oxygen vacancy near the a-HfO<sub>2</sub>/a-Al<sub>2</sub>O<sub>3</sub> interface, 0.9 Å into the amorphous Al2O3 from interface 1, total charge 0, reaction: the O vacancy + H2 → 2 H on its cations by r2SCAN meta-GGA (remark: one path at one site in one model; the products have a lower arrangement; not checked against measurements) => E<sub>FS</sub> − E(site⁰) − E(H<sub>2</sub>, gas) -0.41 eV
4H-SiC (P63mc), Sr on C's site, on the 2a site with 4 Si neighbours at a mean 1.89 Å by G₀W₀@r²SCAN + r²SCAN relaxation energies (remark: a lower state may be missing; the host's gap may be too narrow; not converged with the cell's size; not checked against measurements) => double donor level (2+/1+) above E<sub>v</sub> 2.05 eV
OH⁻ formation via the gas-phase ion-pair process V(OH) + e → OH⁻ + V⁺ + e by r²SCAN-D4//ωB97X-D3(BJ) (remark: not checked against measurements) => 0 K thermochemical threshold energy 9.72 eV
AlB2-type ZrB<sub>2</sub>, r2SCAN-optimized geometry by HSE06 + Boltzmann transport with a constant mean free path (remark: the same calculation in r2SCAN missed its lab check) => ordinary Hall effect (OHE) coefficient in a weak a-axis magnetic field at 295 K (negative for electrons) -18.1 ×10⁻¹⁰ m³/C, ordinary Hall coefficient R<sub>0</sub> in the low-field limit (T = 295 K, H ∥ c, negative for electrons) -11.6 ×10⁻¹⁰ m³/C, orientationally averaged weak-field ordinary Hall coefficient at 295 K -16.0 ×10⁻¹⁰ m³/C